Calculated properties

## Pd6Y2Si in R-3m
r2SCAN results
bulk resistivity times mean free path along the axis where the product is largest: 25.0 ×10⁻¹⁶ Ω m²

## Ir3La6O in Cmc21
r2SCAN results
bulk resistivity times mean free path along the axis where the product is largest: 48.9 ×10⁻¹⁶ Ω m²

## SnAlPb2S5 in Cmc21
r2SCAN results
bulk resistivity times mean free path along the axis where the product is largest: 65.9 ×10⁻¹⁶ Ω m²

## TaNbMo6 in P4/mmm
r2SCAN results
bulk resistivity times mean free path along the axis where the product is largest: 8.36 ×10⁻¹⁶ Ω m²

## Nb2Pt9Ag in P4/mmm
r2SCAN results
bulk resistivity times mean free path along the axis where the product is largest: 23.2 ×10⁻¹⁶ Ω m²

## Pt6PdCa3B2 in R-3m
r2SCAN results
bulk resistivity times mean free path along the axis where the product is largest: 35.9 ×10⁻¹⁶ Ω m²

## Ru3NdB2 in P6/mmm
r2SCAN results
bulk resistivity times mean free path along the axis where the product is largest: 12.5 ×10⁻¹⁶ Ω m²

## Hf5ZrN6 in C2/m
r2SCAN results
bulk resistivity times mean free path along the axis where the product is largest: 8.81 ×10⁻¹⁶ Ω m²

## GaRh2CaGe in P4/nmm
r2SCAN results
bulk resistivity times mean free path along the axis where the product is largest: 21.7 ×10⁻¹⁶ Ω m²

## GaFe6V5 in Immm
r2SCAN results
bulk resistivity times mean free path along the axis where the product is largest: 15.7 ×10⁻¹⁶ Ω m²
spin polarisation of the current: 18 %

## Pd2CuIn3 in P4/mmm
r2SCAN results
bulk resistivity times mean free path along the axis where the product is largest: 15.1 ×10⁻¹⁶ Ω m²

## Au2Mg4Ba in P42/mnm
r2SCAN results
bulk resistivity times mean free path along the axis where the product is largest: 22.8 ×10⁻¹⁶ Ω m²

## Ga2RhHf6 in P-62m
r2SCAN results
bulk resistivity times mean free path along the axis where the product is largest: 23.7 ×10⁻¹⁶ Ω m²

## Ru4ZrSc5 in P4/mmm
r2SCAN results
bulk resistivity times mean free path along the axis where the product is largest: 18.3 ×10⁻¹⁶ Ω m²
spin polarisation of the current: 1 %

## ordered CoGa0.5Al0.5 in P4/mmm
r2SCAN results
bulk resistivity times mean free path along the axis where the product is largest: 30.5 ×10⁻¹⁶ Ω m²

## Ga11In17Ag in Cm
r2SCAN results
bulk resistivity times mean free path along the axis where the product is largest: 25.0 ×10⁻¹⁶ Ω m²